Co1 Mn2 Ni1 (P4/mmm, #123) was studied in r2SCAN meta-GGA, where its imaginary dielectric function ε$_{2}$ (interband only) at 3 eV equals 19 and its imaginary dielectric function ε$_{2}$ (interband only) at 5 eV equals 8.2.
Within r2SCAN meta-GGA, Al9 Pt3 Sr2 (Cmcm, #63) is found to have a volume-normalized absorption cross section of a small nanosphere in water (400–700 nm) of 8.5 μm²/μm³ and a volume-normalized absorption cross section of a small nanosphere in water (700–1350 nm) of 3.6 μm²/μm³.
Cu2 Fe1 S8 Ti3 (R$\bar{3}$m, #166) was studied in r2SCAN meta-GGA, where its D(E$_{F}$) equals 0.41 per eV per atom.
Ca5B3N6 (Im-3m) was studied in r2SCAN meta-GGA, where its K$_{0}$ equals 96 GPa.